Q: What does MEAM (force field) give for Cr<sub>4</sub>Ni intermetallic in Fmmm, no. 69?
A: The volume is 11.7 Å³ per atom.

Task: estimate the SevenNet-0 (machine-learned potential) result for HfTiPd intermetallic in Pnma, no. 62.
Answer: volume 18.6 Å³ per atom

Q: What does DFT (PBEsol) give for Ca2BiPO6 in Cmc21?
A: The volume is 13.9 Å³ per atom.

Task: estimate the HSE06 hybrid DFT result for gold aluminum sulfide (AuAlS<sub>2</sub>) in P2/c, no. 13.
Answer: volume 18.8 Å³ per atom